Simulation summary

| compound | case | functional | nearest-neighbour Rh–Te distance, charge state +2 [angstrom] | displacement of Rh from the lattice site in charge state +2 [angstrom] | nearest-neighbour Rh–Te distance, charge state 0 [angstrom] | displacement of Rh from the lattice site in charge state 0 [angstrom] | nearest-neighbour Rh–Te distance, charge state -1 [angstrom] | displacement of Rh from the lattice site in charge state -1 [angstrom] |
|---|---|---|---|---|---|---|---|---|
| CdTe | rhodium substitutional on cadmium | r2SCAN+rVV10 | 2.58 | 0.01 | 2.66 | 0.08 | 2.63 | 0.18 |